{"compound": "Rb2HgGeSe4", "system": "(001) film, about 14 Å thick (on the ordered crystal's own axes), with Te for the outermost Se", "method": "HSE06", "remark": "doubtful: the cells may differ in a second way, such as a distortion that only some of them made, so their differences needn't come from the stated change", "ionization potential (IP) [eV]": 4.8}
{"compound": "HfS2Br2", "space_group": "C2/m", "system": "sheet, 1 layer", "method": "HSE06+D3", "ionization potential (IP) [eV]": 6.7}
{"compound": "SbSe₂", "space_group": "C2/m", "system": "isolated sheet, 4 monolayers", "method": "LDA", "ionization potential (IP) [eV]": 4.8}
{"compound": "Mo₃S₅Te", "system": "I_S center (site 3 of 5) in a sheet, 1 of 15 replaced", "method": "r2SCAN+D3(BJ)", "remark": "doubtful", "ionization potential (IP) [eV]": 4.2}
{"compound": "CsZnBr₃ (001) surface", "space_group": "C2/m", "system": "11.6 Å thin film", "method": "TPSS", "ionization potential (IP) [eV]": 6.5}
{"compound": "In₂AlAsSb₂ (100) surface", "space_group": "I4̄m2", "system": "6.6 Å thin film", "method": "r2SCAN", "ionization potential (IP) [eV]": 4.9}
{"compound": "PdAg₂F₅ (110) surface", "space_group": "C2/c", "system": "9.6 Å thin film", "method": "GAM", "ionization potential (IP) [eV]": 5.8}
{"compound": "KAs₂ (110) surface", "space_group": "C2/m", "system": "13.7 Å thin film", "method": "r2SCAN+D3(BJ)-ATM", "ionization potential (IP) [eV]": 3.9}
{"compound": "CsTiO₆I (112̄0) surface", "space_group": "P312", "system": "10.4 Å thin film", "method": "HISS+SOC", "ionization potential (IP) [eV]": 9.3}
{"compound": "Ga₆Se₅S", "system": "Te_Se center (site 4 of 5) in a sheet, 1 of 15 replaced", "method": "HSE06", "remark": "doubtful", "ionization potential (IP) [eV]": 6.3}
{"compound": "Al₄GaP₃As₂ (010) surface", "space_group": "Cm", "system": "3.9 Å thin film", "method": "r2SCAN", "ionization potential (IP) [eV]": 6.1}
{"compound": "InGaNSb (100) surface", "space_group": "Pmn2₁", "system": "9.6 Å thin film", "method": "LDA", "ionization potential (IP) [eV]": 4.9}
{"compound": "Sb₂STe₂", "space_group": "R3̄m", "system": "isolated sheet, 2 monolayers", "method": "r2SCAN+D3(BJ)", "ionization potential (IP) [eV]": 4.9}
{"compound": "CaTiF₆ (010) surface", "space_group": "C2/m", "system": "11.6 Å thin film", "method": "PBEsol", "ionization potential (IP) [eV]": 8.7}
{"compound": "CuAsF₅", "space_group": "C2/c", "system": "isolated sheet, 1L", "method": "r2SCAN+D4", "remark": "not the ground state", "ionization potential (IP) [eV]": 8.4}
{"compound": "Tl2HgGeTe4", "space_group": "I-42m", "system": "(100) surface, 12.5 Å film", "method": "N12", "ionization potential (IP) [eV]": 4.9}
{"compound": "In4AlN3P2", "space_group": "R3m", "system": "(11-20) surface, 7.3 Å film", "method": "PBEsol", "ionization potential (IP) [eV]": 5.1}
{"compound": "SnGeO3", "space_group": "R-3", "system": "sheet, 2 layers", "method": "HISS", "ionization potential (IP) [eV]": 5.8}
{"compound": "AgCu₂PSe₄ (100) surface", "space_group": "I4̄2m", "system": "8.6 Å thin film", "method": "HSE06", "ionization potential (IP) [eV]": 5.8}
{"compound": "PtSbAs (001) surface", "space_group": "P2₁3", "system": "6.2 Å thin film", "method": "PBEsol", "ionization potential (IP) [eV]": 4.9}
{"compound": "MgZn2S2Te", "space_group": "Imm2", "system": "(100) surface, 10.0 Å film", "method": "HSE06", "ionization potential (IP) [eV]": 5.7}
{"compound": "PtO2", "space_group": "Pa-3", "system": "(001) surface, 9.8 Å film", "method": "vdW-DF3-opt2", "ionization potential (IP) [eV]": 6.7}
{"compound": "TiBr₂", "space_group": "C2/m", "system": "isolated sheet, 4 monolayers", "method": "r2SCAN+D3(BJ)", "ionization potential (IP) [eV]": 4.5}
{"compound": "YMoN₃ (001) surface", "space_group": "C2/c", "system": "8.6 Å thin film", "method": "N12", "ionization potential (IP) [eV]": 5.4}
{"compound": "matlockite-type BaFI", "space_group": "P4/nmm", "system": "(100) surface, 11.5 Å film", "method": "HSE06@PBE", "ionization potential (IP) [eV]": 5.8}
{"compound": "epsilon-InSe", "system": "isolated sheet, 3 monolayers", "method": "rev-vdW-DF2", "ionization potential (IP) [eV]": 5.7}
{"compound": "In₂GaAs₃ (110) surface", "space_group": "C222₁", "system": "17.0 Å thin film", "method": "r2SCAN-L", "ionization potential (IP) [eV]": 4.7}
{"compound": "BiTeS (001) surface", "space_group": "C2/m", "system": "11.3 Å thin film", "method": "r2SCAN", "ionization potential (IP) [eV]": 4.5}
{"compound": "trirutile MgBi₂O₆ (001) surface", "system": "9.8 Å thin film", "method": "LAK", "ionization potential (IP) [eV]": 7.1}
{"compound": "RhAsTe (001) surface", "space_group": "P2₁3", "system": "6.2 Å thin film", "method": "LDA", "ionization potential (IP) [eV]": 5.1}
{"compound": "HfW₂O₈", "space_group": "P3̄m1", "system": "isolated sheet, 3 monolayers", "method": "rVV10", "ionization potential (IP) [eV]": 9.0}
{"compound": "InGaAl₃P₅ (112̄0) surface", "space_group": "R3m", "system": "5.9 Å thin film", "method": "HSE03", "ionization potential (IP) [eV]": 5.9}